First-principles data

Ga4P2SbAs (Pm), 2 + 2 superlattice
functional: GGA-PBEsol
remark: doubtful: the gap is so narrow that the bands may be inverted
electron effective mass: 0.14 m_e

NaBiSe₂ (P3m1)
functional: GGA-PBE
electron effective mass: 0.55 m_e

Al₂LaYO₆ (R-3), 2 + 2 superlattice
functional: GGA-PBEsol
electron effective mass: 1.66 m_e

CaCdCl₄ (C2/m)
functional: PBE+D3(BJ)
electron effective mass: 0.48 m_e

ideal β-cristobalite GeO₂
functional: GGA-PBEsol
electron effective mass: 0.33 m_e

Ge2SnSiO8 (P1), 2 + 2 superlattice
functional: GGA-PBEsol
electron effective mass: 0.53 m_e

2H-CuScO2 (P63/mmc)
functional: GGA-PBEsol
electron effective mass: 0.99 m_e

Zn₃S₂Se (R3)
functional: GGA-PBEsol
electron effective mass: 0.15 m_e